{"formula": "InGaZnO4 (amorphous)", "case": "Ga atom (bonded to 4 O; 3.13 Å from the defect) at interstitial H (charge -1; as H on metal; nearest metals Ga at 1.6 Å, Ga at 2.6 Å, In at 2.7 Å, Zn at 2.9 Å and Ga at 3.0 Å)", "xc": "r²SCAN", "remark": "such values missed their lab check; a learned potential made the glass; usually not the lowest form at this charge", "gallium-71 quadrupolar coupling C_Q [MHz]": 20.6, "quadrupolar asymmetry parameter ηQ": 0.57}